Calculated properties

Within r2SCAN meta-GGA, Pb2STe (C2/m) is found to have an incompressibility of 47 GPa.
Within DFT (PBEsol), MgHf3Ir2NiIn2 (Amm2) is found to have an incompressibility of 150 GPa.